Calculated properties

Within r²SCAN with HSE06 band edges, a WNi4 contact to diamond(111) (remark: this method failed its lab check) is found to have an n-type Schottky barrier height of 4.45 eV and a p-type Schottky barrier height of 0.85 eV. Within r²SCAN+rVV10, Na(110)/CoO-terminated PtCoO2(01−11) (remark: this method failed its lab check) is found to have a W_sep of 1.57 J/m², an adhesion work (no more than twice the surface energy of the metal) of 0.53 J/m² and a contact angle (CA) of 0 °.